{"formula": "Ta2WSiC4", "sg": "P3m1", "case": "(0001) in-plane biaxial strain of +1.6%, no out-of-plane cell relaxation", "xc": "MACE-MPA-0 (machine-learned potential)", "lowest optical phonon at the zone centre (negative if imaginary) [cm⁻¹]": 48.37}
{"formula": "ZrCu2Ga", "sg": "Fm-3m", "xc": "PBEsol", "lowest optical phonon at the zone centre (negative if imaginary) [cm⁻¹]": 140.0}
{"formula": "Al4CO4", "sg": "Cmc21", "experimental value": "Al4CO4 (orthorhombic): refractive index 1.985 (at 589 nm, least principal value)", "xc": "r2SCAN+D3(BJ)-ATM", "lowest optical phonon at the zone centre (negative if imaginary) [cm⁻¹]": 158.1, "mean electronic relative permittivity": 3.141, "long-wavelength refractive index (mean over directions)": 1.772}
{"formula": "In4AsP3", "sg": "Pm-3m", "case": "uniaxially strained by +2% along [110]", "xc": "GFN1-xTB (tight binding)", "lowest optical phonon at the zone centre (negative if imaginary) [cm⁻¹]": 30.37}
{"formula": "Cr3Ge", "sg": "Pm-3n", "xc": "r²SCAN", "lowest optical phonon at the zone centre (negative if imaginary) [cm⁻¹]": 159.3}
{"formula": "BaSrBi2S5", "sg": "Cm", "case": "+3.6% shear strain between [100] and [010]", "xc": "PBEsol", "lowest optical phonon at the zone centre (negative if imaginary) [cm⁻¹]": 57.99, "mean electronic relative permittivity": 9.750, "long-wavelength refractive index (mean over directions)": 3.122}
{"formula": "Zr3Sc3Ru2Rh4", "sg": "I4/mmm", "xc": "PBEsol", "lowest optical phonon at the zone centre (negative if imaginary) [cm⁻¹]": 89.37}
{"formula": "LuScB2O6", "sg": "R-3", "case": "uniaxially strained by +1% along [0001]", "xc": "HSE06", "lowest optical phonon at the zone centre (negative if imaginary) [cm⁻¹]": 134.2}
{"formula": "LaAlTe2", "sg": "Pm", "case": "uniaxially strained by -1.2% along [001]", "xc": "LDA", "lowest optical phonon at the zone centre (negative if imaginary) [cm⁻¹]": 77.45}
{"formula": "MgZnPb2Br8", "sg": "C2/m", "case": "-3% uniaxial strain along [010]", "xc": "HSE06+D3(BJ)", "lowest optical phonon at the zone centre (negative if imaginary) [cm⁻¹]": 28.60}
{"formula": "Mg2AgGaS4", "sg": "I-42m", "xc": "PET-MAD-S 1.6 (machine-learned potential)", "lowest optical phonon at the zone centre (negative if imaginary) [cm⁻¹]": 60.14}
{"formula": "Ga2Al2P3Sb", "sg": "C2", "case": "pressure: 6 GPa", "xc": "PBEsol", "lowest optical phonon at the zone centre (negative if imaginary) [cm⁻¹]": 75.22}